Simulation summary

PET-OMat-S (machine-learned potential) predicts that orthorhombic Al₃NPAs in Imm2 (ε_[010] = +0.5%, uniaxial) has an orientation-averaged phonon thermal conductivity at room temperature of 20.98 W m⁻¹ K⁻¹ and a Tr(κ_L)/3 at room temperature with zero isotopic mass variance of 20.98 W m⁻¹ K⁻¹.
DFT (r2SCAN) gives orthorhombic W₃VSe₄Te₄ in Pmm2 (remark: doubtful: it includes the strain energy of another functional's geometry) an E_form of -0.4 eV atom⁻¹.